Simulation summary

PBEsol run on cubic GeTe (Fm-3m) finished: theoretical band gap = 0.16 eV; vs measured: GeTe (amorphous): optical gap = 0.7 eV (amorphous)
LDA run on trigonal WNbS3Se (P3m1, trigonal), -1.6% biaxial strain in the (0001) plane finished: density of states within about 0.2 eV of the Fermi level = 0.430 states/eV per atom